[HSE06] HfO2 (space group Pca21), Ar migration by the interstitial mechanism, path: the lowest for long-range travel along one line, charge 0 (remark: not checked against measurements): migration energy = 1.56 eV, activation volume for migration (positive when the barrier increases with pressure) = 0.5 Å^3, ∂E_m/∂ε_biax in the (001) plane, tensile strain positive = 92 meV/%, strain coefficient of the migration energy under uniaxial tension along [100] = 66 meV/%